Calculations on monoclinic AgK₃F₇ (Cm) with r2SCAN meta-GGA yield an electron m* (∥ b) of 22 m0.